| Crystal | Symmetry | System | Theory | Remark | Ionisation energy [eV] | observed |
|---|---|---|---|---|---|---|
| Al$_{2}$SeS | - | neutral vacant selenium site in a sheet, 36-atom simulation cell | revPBE+D3(BJ) | doubtful | 5.67 | - |
| BiScSb$_{2}$Te$_{6}$ | - | neutral vacant tellurium site (site 3 of 6) in a sheet, 20-atom simulation cell | PBE | doubtful | 4.71 | - |
| InScN$_{2}$ | P4/mmm | (110)-oriented surface, 4.6 Å thick film | PBEsol | - | 3.88 | - |
| wurtzite AlN | P6$_{3}$mc | (11$\bar{2}$0)-oriented surface, 7.8 Å thick film | revPBE | - | 5.54 | AlN (P63mc): ionisation energy = 9.5 eV (air-exposed epitaxial film, unchanged after sputter and anneal, synchrotron ARUPS) |
| α-SnO | P4/nmm | sheet, 1 layer | LDA | - | 5.63 | SnO (P4/nmm): ionisation energy = 4.65 eV (film, p-type, measured in air, photoelectron spectroscopy in air) |
| Mo$_{2}$NbTaO$_{11}$ | R3m | two-dimensional crystal, 2 ML | HSE06@PBE | doubtful | 9.91 | - |
| TeO2 | P43212 | (001) surface, 9.3 Å film | PBEsol | - | 5.28 | - |
| periclase (MgO) | - | (110)-oriented surface, 16.4 Å thick film | PBE+D3(BJ) | - | 4.77 | MgO (Fm-3m): ionisation energy = 6.7 eV (MIES) |
| AlSc$_{3}$N$_{4}$ | I4/mmm | (100)-oriented surface, 11.0 Å thick film | LDA | - | 4.00 | - |
| trigonal Zn3SSeTe | P3m1 | (11-20) facet, 4.1 Å thick | PBEsol | - | 5.81 | - |
| MoSTe | R3m | two-dimensional crystal, 1-layer-thick film | HSEsol | doubtful | 4.91 | - |
| MoWS$_{3}$Se | Pm | two-dimensional crystal, 2 ML | PBE+D3(BJ) | doubtful | 5.63 | - |
| Cd2Br3Cl | - | sheet | r2SCAN+D3(BJ) | - | 7.67 | - |
| CdBaSbF | P4/nmm | (100)-oriented surface, 7.0 Å thick film | PBE | - | 3.24 | - |
| AlGa$_{4}$As$_{5}$ | R3m | (11$\bar{2}$0)-oriented surface, 6.1 Å thick film | PBE | - | 5.07 | - |
| Mg$_{6}$S$_{3}$Te$_{2}$Se | P31m | (10$\bar{1}$0)-oriented surface, 12.8 Å thick film | HSE06@PBE | - | 6.48 | - |
| Sc2Ni2SnTe | R3m | (11-20) surface, 4.3 Å film | LDA | - | 3.95 | - |
| ferroelectric LiNbO3 | R3c | (11-20) surface, 10.4 Å film | PBE | - | 6.69 | - |
| zincblende BiTl | - | (110)-oriented surface, 4.8 Å thick film | r2SCAN+SOC | - | 4.14 | - |
| AlGa$_{2}$P$_{2}$Sb | P3m1 | (11$\bar{2}$0)-oriented surface, 6.1 Å thick film | PBE | - | 5.10 | - |
| BaNCSCl | P2$_{1}$/m | (010)-oriented surface, 9.3 Å thick film | PBEsol+D3 | - | 5.72 | - |
| HfZr2TiO8 | Cmmm | (010) surface, 10.3 Å film | r2SCAN | - | 7.05 | - |
| PtSSe | P2$_{1}$/m | two-dimensional crystal, 2 ML | optB88-vdW | - | 5.54 | - |
| ZnMgO$_{2}$ | Pmc2$_{1}$ | (010)-oriented surface, 17.0 Å thick film | PBE | - | 6.32 | - |